A C atom (bonded to 4 Si at 1.88 to 1.98 Å; 2.3 Å from the defect's centre; 1.2 Å into the 4H-SiC from the interface at the Si face (0001) of 4H-SiC) at interstitial H (charge -1; 2.5 Å into the 4H-SiC from the interface at the Si face (0001) of 4H-SiC) in a stack of nitrided 4H-SiC/SiO2 stack with (0001) and (000-1) interfaces was studied in PBEsol ΔSCF on HSE06 geometries (remark: atoms' shifts narrowly missed their lab check; one small model of the interface), where its ΔE_B(C 1s) relative to the mean E_B inside the 4H-SiC without the defect equals -0.32 eV, its C 1s binding energy shift due to initial-state effects, relative to the line averaged over the 4H-SiC interior before the defect is introduced equals -0.27 eV and its final-state (FS) part of the carbon 1s photoemission line shift from the interior average of the 4H-SiC in the absence of the defect equals -0.05 eV.
Within r2SCAN ΔSCF, the C(O)-In(Hf) complex in monoclinic hafnium dioxide (charge +3, on the O site with 3 Hf at 2.04 to 2.14 Å, atom: C with 3 O at 1.40 to 1.45 Å, 1 In at 2.15 Å and 2 Hf at 2.77 to 2.82 Å, part of the defect) (remark: such values missed their lab check) is found to have a C 1s core-level shift with respect to the carbon interstitial in the +4 charge state of -3.14 eV, a C 1s initial-state CLS vs. C_i (q = +4) of -2.36 eV and a final-state contribution to the C 1s core-level shift relative to interstitial C in charge state +4 of -0.78 eV.
Within PBEsol ΔSCF on r2SCAN+rVV10 geometries, a C atom (in C5H7O2; bonded to H and 2 C) of reacted acetylacetone (enol) (split into C5H7O2 (on Si) and H (on Si)) on bare Si(111), with adatoms and rest atoms (2×2) (coverage 0.65 per nm²) (remark: not checked against measurements; the real surface's full reconstruction is left out; other products may be lower; less sure, as electrons probably drifted into a level that the hole pulls down) is found to have a chemical shift ΔE_b of the C 1s photoelectron line, taking C attached to H and 2 other C in gaseous acetylacetone as zero of -0.59 eV.
Within r2SCAN ΔSCF, As on Si's site next to Be on Si's site in 4H-SiC (P63mc) (4H polytype, charge -1, on the Si site with 4 C at 1.89 to 1.90 Å, atom: C with 2 Si at 1.86 Å, 1 As at 1.88 Å and 1 Be at 1.91 Å, 1.9 Å from the defect) (remark: such values missed their lab check) is found to have a C 1s XPS chemical shift vs. the equivalent site in the defect-free crystal of -0.53 eV, a C 1s binding energy minus its site-averaged value in the defect-free lattice of -0.51 eV, an initial-state term of ΔE_B(C 1s) (defective minus perfect crystal, same site) of -0.42 eV and a screening contribution to the C 1s binding-energy shift with respect to the corresponding site in the pristine crystal of -0.11 eV.
Within PBEsol ΔSCF on r2SCAN+rVV10 geometries, a C atom (in CF2; bonded to 2 F, and to F and Si of the surface) of reacted CF2 (turned into CF3 (with F from the slab, on Si)) on α-cristobalite SiO2(101) slab with a surface F density of 4.9 atoms/nm² (adsorbed at a surface density of 0.61 × 10¹⁴ per cm²) (remark: not checked against measurements; other products may be lower) is found to have a C 1s binding energy shift relative to C bonded to 2 F in gas-phase CF2 of -0.68 eV.
A C atom (bonded to H, C and Co, and to Si of the surface) of intact adsorbed dicobalt hexacarbonyl tert-butylacetylene on clean NiSi(010) (Pnma setting, b the shortest axis) (adsorbed at a surface density of 0.44 × 10¹⁴ per cm²) was studied in PBEsol ΔSCF on r2SCAN+rVV10 geometries (remark: not checked against measurements; the thin slab distorts; the surface is metastable, as it has a lower form; partly dissociated, with a bond stretched by over 18%; a bond of the surface opens), where its core-level C 1s binding-energy shift (relative to C bonded to H, C and 2 Co in gaseous CCTBA, after adding the adsorbate-free surface's work function) equals -2.52 eV.
Within r2SCAN ΔSCF on r2SCAN+rVV10 geometries, a C atom (bonded to H, 2 C and Mo, and to Ru of the surface) of intact adsorbed Mo(C6H6)2 on Ru(0001) with one hcp-bound O atom per four top-layer Ru atoms (2×2 periodicity) (adsorbed at a surface density of 0.99 × 10¹⁴ per cm²) (remark: not checked against measurements; partly dissociated, with a bond stretched by over 18%; at best metastable, as a reacted form is lower; a bond of the surface opens) is found to have a core-level C 1s binding-energy shift (relative to C bonded to H, 2 C and Mo in gaseous Mo(C6H6)2, after adding the adsorbate-free surface's work function) of -0.26 eV, an initial-state part of the C 1s shift (relative to C bonded to H, 2 C and Mo in gaseous Mo(C6H6)2, after adding the adsorbate-free surface's work function) of 2.17 eV and a final-state (screening) part of the C 1s shift (relative to C bonded to H, 2 C and Mo in gaseous Mo(C6H6)2, after adding the adsorbate-free surface's work function) of -2.43 eV.
A C atom (bonded to 3 H and C; C-C 1.53 Å; one of 2 alike) of intact adsorbed AlEt3 on Si3N4(0001) (β phase, OH: 6.0 nm⁻², NH: 6.0 nm⁻²) (adsorbed at a surface density of 0.67 × 10¹⁴ per cm²) was studied in r2SCAN ΔSCF on r2SCAN+rVV10 geometries (remark: not checked against measurements; the surface is metastable, as it has a lower form), where its ΔE_B(C 1s) relative to C bound to 3 H and C in the free Al(C2H5)3 molecule equals -0.62 eV, its initial-state contribution to the C 1s core-level shift relative to C bonded to 3 H and C in gaseous AlEt3 equals 0.14 eV and its screening-induced part of the C 1s core-level shift relative to the C bonded to 3 H and C in free Al(C2H5)3 molecules equals -0.76 eV.